CaHI, nanosheet, cell parameters taken from CaHBr by PBEsol → height between the outermost atoms 5.833 Å, mean distance from the I site to its 8 nearest neighbours 3.305 Å
AgCdN [P-6m2] by LDA → energy of formation 0.38 eV/atom